Simulation summary

Calculations on a single Ag adatom at a B-type step on Ag(111) with RPBE (remark: the same calculation in r2SCAN+rVV10 missed its lab check on barriers) yield an upper-terrace surface diffusion activation energy, hop mechanism of 0.056 eV, a barrier to adatom hopping along the ascending step edge, on the lower terrace side of 0.242 eV, an activation energy for hopping down over the step edge, starting at the upper edge of 0.249 eV, an ES barrier for descent by hopping, E_saddle(step) − E_saddle(terrace) of 0.169 eV, a step-descent barrier by exchange, from the upper step edge of 0.187 eV and an Ehrlich–Schwoebel barrier for exchange (step-descent saddle energy minus terrace saddle energy) of 0.107 eV.
Calculations on an isolated Mo adatom at an Ge-alloyed close-packed step edge on Mo(110) (Ge in alternate edge sites) with RPBE (remark: the same calculation in r2SCAN+rVV10 missed its lab check on barriers; the adatom is metastable, as it's lower once it enters or rearranges the surface; the added element's arrangement is assumed) yield an upper-terrace surface diffusion activation energy, hop mechanism of 0.570 eV, a barrier to adatom hopping along the ascending step edge, on the lower terrace side of 0.642 eV, an activation energy for hopping down over the step edge, starting at the upper edge of 1.663 eV, an ES barrier for descent by hopping, E_saddle(step) − E_saddle(terrace) of 1.858 eV, a step-descent barrier by exchange, from the upper step edge of 0.417 eV and an Ehrlich–Schwoebel barrier for exchange (step-descent saddle energy minus terrace saddle energy) of 0.613 eV.
With r2SCAN+rVV10, we obtain for a single Cu adatom at an A-type step on Cu(111) with Ta in every other edge site (remark: this method missed its lab check on barriers; the added element's arrangement is assumed) an upper-terrace surface diffusion activation energy, hop mechanism of 0.068 eV, a barrier to adatom hopping along the ascending step edge, on the lower terrace side of 0.396 eV, an activation energy for hopping down over the step edge, starting at the upper edge of 0.376 eV, an ES barrier for descent by hopping, E_saddle(step) − E_saddle(terrace) of 0.022 eV, a step-descent barrier by exchange, from the upper step edge of 0.086 eV and an Ehrlich–Schwoebel barrier for exchange (step-descent saddle energy minus terrace saddle energy) of -0.268 eV.
Calculations on a single adatom of W at a step of type A (square microfacet) on Pt(111) with r2SCAN+rVV10 (remark: this method missed its lab check on barriers; the adatom is metastable, as it's lower once it enters or rearranges the surface; the program warned about an electronic state; the slab's magnetism may be an artefact) yield an upper-terrace surface diffusion activation energy, hop mechanism of 0.206 eV, a barrier to adatom hopping along the ascending step edge, on the lower terrace side of 1.123 eV, an ES barrier for descent by hopping, E_saddle(step) − E_saddle(terrace) of 0.861 eV and an Ehrlich–Schwoebel barrier for exchange (step-descent saddle energy minus terrace saddle energy) of -0.344 eV.
Calculations on an individual Co adatom at the Rh(111) B-step with triangular microfacets with DFT (PBEsol) (remark: the same calculation in r2SCAN+rVV10 missed its lab check on barriers) yield an upper-terrace surface diffusion activation energy, hop mechanism of 0.232 eV, a barrier to adatom hopping along the ascending step edge, on the lower terrace side of 0.460 eV, an activation energy for hopping down over the step edge, starting at the upper edge of 0.614 eV, an ES barrier for descent by hopping, E_saddle(step) − E_saddle(terrace) of 0.467 eV, a step-descent barrier by exchange, from the upper step edge of 0.384 eV and an Ehrlich–Schwoebel barrier for exchange (step-descent saddle energy minus terrace saddle energy) of 0.237 eV.
With RPBE, we obtain for a single Co adatom at an A step (with a square microfacet) of Al(111) (remark: the same calculation in r2SCAN+rVV10 missed its lab check on barriers; the adatom is metastable, as it's lower once it enters or rearranges the surface) an upper-terrace surface diffusion activation energy, hop mechanism of 0.182 eV, a barrier to adatom hopping along the ascending step edge, on the lower terrace side of 0.846 eV, an activation energy for hopping down over the step edge, starting at the upper edge of 0.805 eV, an ES barrier for descent by hopping, E_saddle(step) − E_saddle(terrace) of 0.623 eV, a step-descent barrier by exchange, from the upper step edge of 0.209 eV and an Ehrlich–Schwoebel barrier for exchange (step-descent saddle energy minus terrace saddle energy) of 0.027 eV.
Calculations on a lone Ru adatom at a step of Ta(110) whose edge runs along a close-packed row with DFT (PBEsol) (remark: the same calculation in r2SCAN+rVV10 missed its lab check on barriers) yield an upper-terrace surface diffusion activation energy, hop mechanism of 0.636 eV, a barrier to adatom hopping along the ascending step edge, on the lower terrace side of 0.569 eV, an activation energy for hopping down over the step edge, starting at the upper edge of 1.856 eV, an ES barrier for descent by hopping, E_saddle(step) − E_saddle(terrace) of 1.165 eV, a step-descent barrier by exchange, from the upper step edge of 0.710 eV and an Ehrlich–Schwoebel barrier for exchange (step-descent saddle energy minus terrace saddle energy) of 0.019 eV.
Calculations on a lone iridium adatom at a B step on Ir(111) whose edge has silver in every second site with DFT (PBEsol) (remark: the same calculation in r2SCAN+rVV10 missed its lab check on barriers; the adatom is metastable, as it's lower once it enters or rearranges the surface; the added element's arrangement is assumed) yield an upper-terrace surface diffusion activation energy, hop mechanism of 0.481 eV, a barrier to adatom hopping along the ascending step edge, on the lower terrace side of 0.680 eV, an activation energy for hopping down over the step edge, starting at the upper edge of 1.699 eV, an ES barrier for descent by hopping, E_saddle(step) − E_saddle(terrace) of 0.855 eV, a step-descent barrier by exchange, from the upper step edge of 0.569 eV and an Ehrlich–Schwoebel barrier for exchange (step-descent saddle energy minus terrace saddle energy) of -0.275 eV.
Calculations on a single Co adatom at a B step (with a triangular microfacet) of Co(0001) with r2SCAN+rVV10 (remark: this method missed its lab check on barriers) yield an upper-terrace surface diffusion activation energy, hop mechanism of 0.034 eV, a barrier to adatom hopping along the ascending step edge, on the lower terrace side of 0.291 eV, an activation energy for hopping down over the step edge, starting at the upper edge of 0.846 eV, an ES barrier for descent by hopping, E_saddle(step) − E_saddle(terrace) of 0.843 eV, a step-descent barrier by exchange, from the upper step edge of 0.127 eV and an Ehrlich–Schwoebel barrier for exchange (step-descent saddle energy minus terrace saddle energy) of 0.124 eV.
With DFT (PBEsol), we obtain for a lone Ru adatom at a B step of Ru(0001) whose edge carries Co in every third site, the step having a triangular microfacet (remark: the same calculation in r2SCAN+rVV10 missed its lab check on barriers; functionals disagree on its spin; the added element's arrangement is assumed) an upper-terrace surface diffusion activation energy, hop mechanism of 0.678 eV, a barrier to adatom hopping along the ascending step edge, on the lower terrace side of 0.653 eV, an activation energy for hopping down over the step edge, starting at the upper edge of 0.704 eV, an ES barrier for descent by hopping, E_saddle(step) − E_saddle(terrace) of 0.211 eV, a step-descent barrier by exchange, from the upper step edge of 0.397 eV and an Ehrlich–Schwoebel barrier for exchange (step-descent saddle energy minus terrace saddle energy) of -0.096 eV.
Calculations on a single Mo adatom at a close-packed step of W(110) with RPBE (remark: the same calculation in r2SCAN+rVV10 missed its lab check on barriers) yield an upper-terrace surface diffusion activation energy, hop mechanism of 0.812 eV, a barrier to adatom hopping along the ascending step edge, on the lower terrace side of 0.737 eV, an activation energy for hopping down over the step edge, starting at the upper edge of 1.835 eV, an ES barrier for descent by hopping, E_saddle(step) − E_saddle(terrace) of 1.459 eV, a step-descent barrier by exchange, from the upper step edge of 1.309 eV and an Ehrlich–Schwoebel barrier for exchange (step-descent saddle energy minus terrace saddle energy) of 0.932 eV.
With DFT (PBEsol), we obtain for a single Os adatom at an A step (with a square microfacet) of Os(0001) (remark: the same calculation in r2SCAN+rVV10 missed its lab check on barriers) an upper-terrace surface diffusion activation energy, hop mechanism of 0.920 eV, a barrier to adatom hopping along the ascending step edge, on the lower terrace side of 1.851 eV, a step-descent barrier by exchange, from the upper step edge of 1.045 eV and an Ehrlich–Schwoebel barrier for exchange (step-descent saddle energy minus terrace saddle energy) of -0.141 eV.